DFT results

1. hexagonal WZnN2 (10-12) surface (space group P63mc): DFT (r2SCAN) specific surface energy 2.32 J/m^2
2. CaAlCrO4 (space group Pnma), (101) surface: DFT (r2SCAN) specific surface energy 1.77 J/m^2